PBEsol gives MnSc6As2 (P-62m, #189) an elastic stiffness c33 of 134.3 GPa, an elastic stiffness c44 of 69.21 GPa, a Poisson's ratio (Hill) of 0.251, a polycrystalline longitudinal sound velocity of 5.920 km s⁻¹, a vt (polycrystal) of 3.415 km s⁻¹ and an elastic Debye temperature θD of 422.0 K.